GaN(0001) with its top Ga layer fully capped by OH and H₂O in a 3:1 ratio, surface Ga atom (bonded to 3 N, and to Cl of the adsorbate; 1.9 Å below the adsorbate-free surface's top heavy atom) beside reacted SiMe3Cl (split into C3H10OSi (with OH from the slab, with no bond to the surface) and Cl (on Ga)), coverage 0.95 × 10¹⁴ cm⁻² by r2SCAN+rVV10 (remark: the slab has an unscreened polarization field; the surface is metastable, as it has a lower form; other products may be lower) => bond length Ga-N 1.94 Å, bond length Ga-Cl (to the adsorbate) 2.20 Å